* MoReS4 in P-6m2, No. 187: r²SCAN+rVV10 density of states within about 0.2 eV of the Fermi energy 0.400 states/eV per atom, DOS spin polarization near EF 59.24 %, largest single-site spin moment (m_max) 0.747 Bohr magnetons
* α-GeTe in R3m, at 4.5 GPa: WC computed band-gap energy 0.28 eV [expt.: GeTe (R3m) at ambient pressure: optical gap = 0.8 eV (crystalline, approximate absorption edge, probably Burstein-shifted above the true gap)]
* Mg3Cu3As4 in P-43m, No. 215: MACE-MPA-0 (machine-learned potential) B0 63 GPa
* ZrSSe in P3m1, +2.4% uniaxial strain along [11-20], other dimensions held: GFN1-xTB (tight binding) (remark: doubtful: it relaxed to a cell whose proportions differ from the given one's by over 8%; without LO-TO splitting) ω_max(Γ) 240 cm⁻¹
* SnGe3Si2N8 in Pm, No. 6, ε_biax = +3% in the (001) plane: MACE-MPA-0 (machine-learned potential) E(ε) − E(0) 18.11 meV atom⁻¹, average in-plane stress (tensile positive) 7.312 GPa
* Cu5NiSn2 in Pmm2, -1.2% uniaxial strain along [001]: LDA computed band-gap energy 0.00 eV
* HfSnS2Se2, two-dimensional (2D) nanosheet, uniaxial strain of +2% in the sheet plane, transverse to the shortest primitive vector: r²SCAN (remark: doubtful) ionization potential 6.31 eV
* cassiterite (tin dioxide), ε_biax = +2.4% in the (110) plane: GGA-PBE E(ε) − E(0) 19.66 meV atom⁻¹, average in-plane stress (tensile positive) 9.937 GPa
* cobalt (Co) in Fm-3m, No. 225: GGA-PBE Debye temperature derived from elastic moduli 510.7 K [expt.: Debye temperature = 410 K (cubic)]
* praseodymium nitride (PrN) in Fm-3m, No. 225, ε_biax = +1% in the (001) plane: LDA density of states within about 0.2 eV of the Fermi energy 3.852 states/eV per atom, average vF 0.616 10⁵ m/s, DOS spin polarization near EF 92.80 %, largest single-site spin moment (m_max) 1.688 Bohr magnetons
* MgZrN2 in Ima2, No. 46: GGA-PBE (remark: doubtful) hole conductivity effective mass (directional harmonic mean) 1.148 m_e
* lead sulfate (PbSO4) in Pmn21, No. 31: HSE06@PBE computed band-gap energy 5.44 eV
* titanium dioxide (TiO2) in Fd-3m, No. 227: PBE0 computed min. direct gap 5.407 eV [expt.: TiO2 (anatase, I41/amd): smallest direct gap = 3.5 eV]
* InScO3 in C2/m: SevenNet-0 (machine-learned potential) lowest optical phonon frequency at Γ (imaginary shown as negative) 47.44 cm⁻¹
* HgZn3S2Se2 in P3m1, No. 156: r²SCAN lowest optical phonon frequency at Γ (imaginary shown as negative) 23.58 cm⁻¹
* MoS2, sheet, +0.8% biaxial strain in its plane: GGA-PBEsol lowest optical phonon frequency at Γ (imaginary shown as negative) 283.8 cm⁻¹